First-principles data

[optB88-vdW//rev-vdW-DF2] cyclo[CH2CH2CH2CH2CH]* → cyclo[CH2CH2CH2CHCH]* + H* on Ru(0001) (remark: not checked against measurements): reaction energy (each species adsorbed separately) = -0.53 eV
[rev-vdW-DF2] AlH(N(CH3)2)* → AlH* + N(CH3)2* on the Mo(110) surface (remark: this method puts whole depositions too far uphill; a bond is so stretched that an adsorbate may be little more than its pieces): reaction energy (each species adsorbed separately) = -0.01 eV